Cs4RbKBi2 [P-62m] by DFT (PBEsol) -> heat of formation -0.39 eV per atom